Computed values

| Formula | Case | Method | Remark | E_B(O 1s) (adsorbate-free surface E_vac = 0, calibrated to one experimental line) [eV] | O 1s binding energy shift relative to the substrate peak [eV] |
|---|---|---|---|---|---|
| dried a-SiO2 with strained, exposed Si atoms and 1.4 free OH groups per nm² | surface O atom (bonded to Si, and to C of the adsorbate; 1.8 Å below the adsorbate-free surface's top heavy atom) beside reacted C2H4 (inserted into a surface Si-O bond), adsorption density 0.69 nm⁻² | PBEsol ΔSCF on r2SCAN+rVV10 geometries | its lab check passed, but had no case like this; one small patch, and a learned potential made the glass; the surface is metastable, as it has a lower form; other products may be lower | 538.04 | -0.13 |